crystal & symmetry & system & functional & a-axis length [Å] & length of lattice vector b [Å] & lattice constant c [Å] & ρ [g/cm3] & mean nearest-neighbour (NN) spacing [Å] & minimum first-shell coordination distance d$_{min}$ of Ti [Å] \\
\hline
ordered Zr$_{0.5}$Ti$_{0.5}$N & #12 & -1.5% uniaxial strain along [001] & DFT (r2SCAN) & 13.70 & 3.147 & 6.162 & 6.438 & 2.167 & 2.122 \\